First-principles data

LDA run on monoclinic (P21/c) ZrO2 with Tm on 18.8% of the cation sites and compensating vacancies on 4.69% of the O sites, stress-free, one quasi-random Zr26Tm6O61 cell (remark: not checked against measurements; the polar phase is strongly distorted; the monoclinic phase is strongly distorted) finished: E − E_Pca2_1 = -5.7 meV per formula unit